First-principles data

La2CrO6 (lanthanum chromium oxide) (space group C2/c)
functional: r²SCAN
density ρ: 5.51 g/cm^3
formation energy with respect to competing phases: -91 meV atom⁻¹
cohesive energy: 6.19 eV per atom

Ag2CdIn2S5 (space group I-42d)
functional: r²SCAN
density ρ: 4.82 g/cm^3
formation energy with respect to competing phases: 2 meV atom⁻¹
cohesive energy: 3.26 eV per atom

O2Sb2Te (space group I4/mmm)
functional: r2SCAN+rVV10
density ρ: 7.27 g/cm^3
formation energy with respect to competing phases: 175 meV atom⁻¹
cohesive energy: 3.59 eV per atom
density of states at the Fermi level: 0.06 per eV per atom

LaPtAl intermetallic (space group Pnma)
functional: r²SCAN
density ρ: 9.20 g/cm^3
formation energy with respect to competing phases: -20 meV atom⁻¹
cohesive energy: 5.53 eV per atom
density of states at the Fermi level: 0.45 per eV per atom

HfZr3O8 (hafnium zirconium oxide) (space group P-1)
functional: r²SCAN
density ρ: 6.85 g/cm^3
formation energy with respect to competing phases: 1 meV atom⁻¹
cohesive energy: 7.60 eV per atom

MgHgZn2Se4 (magnesium mercury zinc selenide) (space group I-4)
functional: r²SCAN
density ρ: 5.55 g/cm^3
formation energy with respect to competing phases: 13 meV atom⁻¹
cohesive energy: 2.75 eV per atom

NbZn2Ga intermetallic (space group P4/mmm)
functional: r2SCAN+rVV10
density ρ: 8.22 g/cm^3
formation energy with respect to competing phases: -24 meV atom⁻¹
cohesive energy: 3.62 eV per atom
density of states at the Fermi level: 0.20 per eV per atom

CuSn2Sb3 (copper tin antimonide) (space group Cm)
functional: r2SCAN+rVV10
density ρ: 6.70 g/cm^3
formation energy with respect to competing phases: 94 meV atom⁻¹
cohesive energy: 3.16 eV per atom
density of states at the Fermi level: 0.36 per eV per atom

Cu2GeHgSe3Te (space group Cm)
functional: r2SCAN+rVV10
density ρ: 6.58 g/cm^3
formation energy with respect to competing phases: 25 meV atom⁻¹
cohesive energy: 3.20 eV per atom
density of states at the Fermi level: 0.01 per eV per atom

TlSbSeS (space group P-1)
functional: r2SCAN+rVV10
density ρ: 6.56 g/cm^3
formation energy with respect to competing phases: 7 meV atom⁻¹
cohesive energy: 3.13 eV per atom

Fe7Ga3 intermetallic (space group C2/m)
functional: r²SCAN
density ρ: 8.07 g/cm^3
formation energy with respect to competing phases: 66 meV atom⁻¹
cohesive energy: 4.18 eV per atom
density of states at the Fermi level: 0.53 per eV per atom

Hg2ZnTe3 (mercury zinc telluride) (space group Cc)
functional: r2SCAN+rVV10
density ρ: 7.28 g/cm^3
formation energy with respect to competing phases: 5 meV atom⁻¹
cohesive energy: 2.06 eV per atom

antiperovskite CTi3Tl
functional: r²SCAN
density ρ: 7.83 g/cm^3
formation energy with respect to competing phases: 15 meV atom⁻¹
cohesive energy: 5.28 eV per atom
density of states at the Fermi level: 0.58 per eV per atom

Bi4MgO9 (space group P2/c)
functional: r²SCAN
density ρ: 8.38 g/cm^3
formation energy with respect to competing phases: 68 meV atom⁻¹
cohesive energy: 3.90 eV per atom

LuAg4 intermetallic (space group I4/m)
functional: r²SCAN
density ρ: 10.80 g/cm^3
formation energy with respect to competing phases: -14 meV atom⁻¹
cohesive energy: 3.35 eV per atom
density of states at the Fermi level: 0.32 per eV per atom

Cs2NiO2 (cesium nickel oxide) (space group I4/mmm)
functional: r2SCAN+U+rVV10
density ρ: 4.65 g/cm^3
formation energy with respect to competing phases: -6 meV atom⁻¹

CoNb3Se8 (space group P-6m2)
functional: r2SCAN+rVV10
density ρ: 6.32 g/cm^3
formation energy with respect to competing phases: 63 meV atom⁻¹
cohesive energy: 4.69 eV per atom
density of states at the Fermi level: 0.47 per eV per atom

ScMg3Au2 intermetallic (space group Pmc2_1)
functional: r²SCAN
density ρ: 7.16 g/cm^3
formation energy with respect to competing phases: 8 meV atom⁻¹
cohesive energy: 3.25 eV per atom
density of states at the Fermi level: 0.51 per eV per atom

Sc5As4Se (space group Immm)
functional: r²SCAN
density ρ: 4.89 g/cm^3
formation energy with respect to competing phases: 3 meV atom⁻¹
cohesive energy: 5.10 eV per atom
density of states at the Fermi level: 0.20 per eV per atom

Ni7Ru intermetallic (space group Fm-3m)
functional: r²SCAN
density ρ: 9.56 g/cm^3
formation energy with respect to competing phases: 65 meV atom⁻¹
cohesive energy: 4.77 eV per atom
density of states at the Fermi level: 0.87 per eV per atom

CaCu2S2 (calcium copper sulfide) (space group P-3m1)
functional: r²SCAN
density ρ: 4.49 g/cm^3
formation energy with respect to competing phases: 17 meV atom⁻¹
cohesive energy: 4.26 eV per atom

CHf6N2 (space group P4_2/mnm)
functional: r²SCAN
density ρ: 13.10 g/cm^3
formation energy with respect to competing phases: 30 meV atom⁻¹
cohesive energy: 7.30 eV per atom
density of states at the Fermi level: 0.36 per eV per atom

Hf3AlN (hafnium aluminum nitride) (space group Cmcm)
functional: r²SCAN
density ρ: 11.55 g/cm^3
formation energy with respect to competing phases: -37 meV atom⁻¹
cohesive energy: 6.60 eV per atom
density of states at the Fermi level: 0.46 per eV per atom
lab value: Hf3AlN (phase not stated): density = 11.2 g/cm³ (ceramic)

LuGaO3 (lutetium gallium oxide) (space group P6_3cm)
functional: r2SCAN+rVV10
density ρ: 8.24 g/cm^3
formation energy with respect to competing phases: 14 meV atom⁻¹
cohesive energy: 6.24 eV per atom
lab value: LuGaO3 (phase not stated): density = 8.8 g/cm³

ClF2In (space group Imma)
functional: r2SCAN+rVV10
density ρ: 4.65 g/cm^3
cohesive energy: 3.76 eV per atom

BaCu3Sb2 (barium copper antimonide) (space group P-1), spin-unpolarized
functional: r²SCAN
density ρ: 7.02 g/cm^3
cohesive energy: 3.55 eV per atom
density of states at the Fermi level: 0.292 per eV per atom

Pd2ZrGa (space group Fm-3m)
functional: r²SCAN
density ρ: 9.41 g/cm^3
formation energy with respect to competing phases: 52 meV atom⁻¹
cohesive energy: 4.92 eV per atom
density of states at the Fermi level: 0.65 per eV per atom

Sc4ZnAl3 (space group R-3m)
functional: r²SCAN
density ρ: 3.56 g/cm^3
formation energy with respect to competing phases: 0 meV atom⁻¹
cohesive energy: 4.01 eV per atom
density of states at the Fermi level: 0.43 per eV per atom

Mg2HgZnS4 (magnesium mercury zinc sulfide) (space group I-4)
functional: r²SCAN
density ρ: 4.08 g/cm^3
formation energy with respect to competing phases: 32 meV atom⁻¹
cohesive energy: 3.25 eV per atom

InNbO3 (indium niobium oxide) (space group R-3)
functional: r2SCAN+rVV10
density ρ: 5.05 g/cm^3
formation energy with respect to competing phases: 87 meV atom⁻¹
cohesive energy: 5.90 eV per atom

BaNi2Ge2 (barium nickel germanide) (space group I4/mmm)
functional: r²SCAN
density ρ: 6.54 g/cm^3
formation energy with respect to competing phases: 32 meV atom⁻¹
cohesive energy: 4.31 eV per atom
density of states at the Fermi level: 0.52 per eV per atom

SrAu2SnS4 (space group C2221)
functional: r²SCAN
density ρ: 6.13 g/cm^3
formation energy with respect to competing phases: 17 meV atom⁻¹
cohesive energy: 3.78 eV per atom